DFT results

- orthorhombic SnZn5Ca5Li (Imm2): HSE06 E_f -0.24 eV/atom
- monoclinic AgLuCa2Te4 (P2/m): r²SCAN Lu-site bond length averaged over the 6 nearest neighbours 3.052 Å